tetragonal Sr2Pt4AuAs3 (P-4m2) / r²SCAN / electrons per atom (filled shells, As 4p): 3.7 / band centre from the Fermi level (filled shells, As 4p): -4.35 eV
orthorhombic NaBaGaSe3 (Pnma) / r²SCAN+rVV10 / electrons per atom (filled shells, Ba 5p): 6.0 / band centre from the valence band top (filled shells, Ba 5p): -12.61 eV / electrons per atom (filled shells, Ga 4s): 1.0 / band centre from the valence band top (filled shells, Ga 4s): -7.17 eV / electrons per atom (filled shells, Ga 4p): 1.8 / electrons per atom (filled shells, Se 4p): 5.0
orthorhombic EuCo2Ga8 (Pbam) / r²SCAN / electrons per atom (filled shells, Ga 4s): 1.0 / band centre from the Fermi level (filled shells, Ga 4s): -6.70 eV / electrons per atom (filled shells, Ga 4p): 2.0 / band centre from the Fermi level (filled shells, Ga 4p): -4.11 eV
monoclinic HfGe2F8 (C2/m) / r²SCAN+rVV10 / electrons per atom (filled shells, F 2p): 5.6 / band centre from the valence band top (filled shells, F 2p): -3.83 eV
orthorhombic BaSr2Ga2 (Cmc2_1) / r²SCAN+rVV10 / electrons per atom (filled shells, Ba 5p): 6.0 / band centre from the Fermi level (filled shells, Ba 5p): -14.19 eV / electrons per atom (filled shells, Ga 4s): 1.4 / band centre from the Fermi level (filled shells, Ga 4s): -5.75 eV / electrons per atom (filled shells, Ga 4p): 2.9 / band centre from the Fermi level (filled shells, Ga 4p): -1.41 eV
BaTeO4 (P21/c) / r²SCAN / electrons per atom (filled shells, Ba 5p): 5.9 / band centre from the valence band top (filled shells, Ba 5p): -10.09 eV / electrons per atom (filled shells, Te 5s): 0.7 / band centre from the valence band top (filled shells, Te 5s): -9.33 eV / electrons per atom (filled shells, Te 5p): 1.3 / band centre from the valence band top (filled shells, Te 5p): -5.09 eV
tetragonal BaMg2N2 (I4/mmm) / r²SCAN / electrons per atom (filled shells, Ba 5p): 6.0 / band centre from the valence band top (filled shells, Ba 5p): -13.04 eV / electrons per atom (filled shells, N 2p): 5.0 / band centre from the valence band top (filled shells, N 2p): -1.40 eV
orthorhombic Cs2CdBr3Cl (Immm) / r²SCAN+rVV10 / electrons per atom (filled shells, Cl 3p): 5.7 / band centre from the valence band top (filled shells, Cl 3p): -1.47 eV
rhombohedral TlGdSe2 (R-3m) / r²SCAN+rVV10 / electrons per atom (filled shells, Se 4p): 4.6 / band centre from the valence band top (filled shells, Se 4p): -2.54 eV
Ca2LaCu2Al7 (R-3m) / r²SCAN / electrons per atom (filled shells, La 5d): 2.4 / band centre from the Fermi level (filled shells, La 5d): -2.42 eV / electrons per atom (filled shells, La 4f): 0.2 / band centre from the Fermi level (filled shells, La 4f): -1.76 eV / electrons per atom (filled shells, Cu 3d): 9.7 / band centre from the Fermi level (filled shells, Cu 3d): -3.69 eV
monoclinic FeCo4Ge (C2/m) / r²SCAN / electrons per atom (filled shells, Ge 4p): 3.2 / band centre from the Fermi level (filled shells, Ge 4p): -5.00 eV
monoclinic C9H9BrO (P2_1/c) / r²SCAN+rVV10 / electrons per atom (filled shells, Br 4p): 5.1 / band centre from the valence band top (filled shells, Br 4p): -1.70 eV
monoclinic tellurium(IV) oxide (C2/c) / r²SCAN+rVV10 / electrons per atom (filled shells, Te 5s): 1.5 / band centre from the valence band top (filled shells, Te 5s): -8.81 eV / electrons per atom (filled shells, Te 5p): 1.9 / band centre from the valence band top (filled shells, Te 5p): -4.63 eV / electrons per atom (filled shells, O 2p): 4.9 / band centre from the valence band top (filled shells, O 2p): -3.18 eV
tetragonal Ni2CuGa2 (P4/mbm) / r²SCAN / electrons per atom (filled shells, Ni 3d): 8.9 / band centre from the Fermi level (filled shells, Ni 3d): -2.06 eV / electrons per atom (filled shells, Cu 3d): 9.8 / band centre from the Fermi level (filled shells, Cu 3d): -2.92 eV / electrons per atom (filled shells, Ga 4s): 1.2 / band centre from the Fermi level (filled shells, Ga 4s): -7.54 eV
hexagonal Sc3IrCu2Al3 (P-62m) / r²SCAN / electrons per atom (filled shells, Al 3p): 2.5 / band centre from the Fermi level (filled shells, Al 3p): -3.03 eV
Ba2PdSn6 (P-3m1) / r²SCAN / electrons per atom (filled shells, Sn 5p): 2.8 / band centre from the Fermi level (filled shells, Sn 5p): -2.70 eV